{"compound": "hydrogen transfer to the surface (CoH(PF3)4* → Co(PF3)4* + H*) on Si-terminated CoSi2(111) with an initial Si adatom density of 6.1 nm⁻²", "system": "1.49 nm² cell", "method": "harmonic transition-state theory on RPBE//rev-vdW-DF2", "remark": "the surface itself rearranges; the barrier may be too low, as DFT didn't follow the whole path", "log10 of the reverse rate constant in s⁻¹ at 300 °C, per site at unit coverages": 1.5}
{"compound": "dissociation of adsorbed Ir(EtCp)(cyclo[CCH2CH2CHCHCH2CH2CH]) into adsorbed Ir(EtCp) and adsorbed cyclo[CCH2CH2CHCHCH2CH2CH] on iridium(100)", "method": "harmonic transition-state theory on rev-vdW-DF2", "remark": "this method missed its lab check on barriers; the saddle has no imaginary mode on a rigid slab; the barrier may be too low, as DFT didn't follow the whole path", "log10 of the reverse rate constant in s⁻¹ at 300 °C, per site at unit coverages": 0.8}
{"compound": "reaction Mo(PhEt)2* → Mo(cyclo[C(CHCH3)CHCHCHCHCH])(PhEt)* + H* on Mo(110)", "system": "PhEt: ethylbenzene", "method": "harmonic transition-state theory on optB88-vdW//rev-vdW-DF2", "remark": "the same calculation in rev-vdW-DF2 missed its lab check on barriers; an adsorbate's ring lies on the surface, and has nearly left its metal", "log10 of the reverse rate constant in s⁻¹ at 300 °C, per site at unit coverages": -18.8}
{"compound": "the reaction Si3H8* + Br* → SiH3SiH2SiH2* + HBr* on Si-terminated hexagonal MoSi2(10-11)", "method": "harmonic transition-state theory on RPBE//rev-vdW-DF2", "remark": "a bond is so stretched that an adsorbate may be little more than its pieces", "log10 of the reverse rate constant in s⁻¹ at 300 °C, per site at unit coverages": 1.7}
{"compound": "the reaction CH2CH* → CH2C* + H* on Si/Ti-terminated Ti5Si3(0001)", "method": "harmonic transition-state theory on RPBE//rev-vdW-DF2", "remark": "the program warned about an electronic state; an adsorbed atom has sunk below the surface", "log10 of the reverse rate constant in s⁻¹ at 300 °C, per site at unit coverages": 3.7}
{"compound": "elementary step *H2O2 → *OOH + *H on Rh(111) in the presence of 1.9 adsorbed MeCp per nm²", "system": "1.57 nm² cell", "method": "harmonic transition-state theory on r2SCAN+rVV10//rev-vdW-DF2", "remark": "the same calculation in rev-vdW-DF2 missed its lab check on clean surfaces' barriers; an adsorbed state may be short-lived; the slab's lower magnetic state isn't used", "log10 of the reverse rate constant in s⁻¹ at 300 °C, per site at unit coverages": 5.0}
{"compound": "HCOOH* → HCO* + OH* on ruthenium(0001) with a preadsorbed chd layer of 1.9 molecules per nm²", "system": "1.59 nm² cell, chd: 1,3-cyclohexadiene", "method": "harmonic transition-state theory on r2SCAN+rVV10//rev-vdW-DF2", "remark": "the same calculation in rev-vdW-DF2 missed its lab check on clean surfaces' barriers; an adsorbed state may be short-lived", "log10 of the reverse rate constant in s⁻¹ at 300 °C, per site at unit coverages": 3.6}
{"compound": "the reaction Al(CH3)2ClI* → Al(CH3)2I* + Cl* on Al/Cu-terminated θ-CuAl2(101)", "method": "harmonic transition-state theory on optB88-vdW//rev-vdW-DF2", "remark": "the same calculation in rev-vdW-DF2 missed its lab check on barriers; an adsorbate has partly split", "log10 of the reverse rate constant in s⁻¹ at 300 °C, per site at unit coverages": 8.3}